Simulation summary

Formula	Case	Theory	Result
clean Ge(001)-2x1 with its in-plane lattice constant changed by −1.5%	reaction SiHCl3(g) → SiHCl2* + Cl* (dissociative adsorption; the two halves go to the two atoms of one dimer) at whichever two nearby dimer atoms give the lowest path (bare Ge and bare Ge), A = 2.48 nm² per surface cell	r2SCAN+rVV10	length of the new Si-Ge bond in the product 2.36 Å; length of the new Cl-Ge bond in the product 2.20 Å
clean Si(001)-(2×1) with its surface layer replaced by Ge	reaction Si2H6(g) → SiH3* + SiH3* (dissociative adsorption; the two halves go to neighbouring atoms of two dimers in one row) at whichever two nearby dimer atoms give the lowest path (bare Ge and bare Ge), A = 2.36 nm² per surface cell	r2SCAN+rVV10	length of the new Si-Ge bond in the product (shorter of two) 2.37 Å; length of the new Si-Ge bond in the product (longer of two) 2.39 Å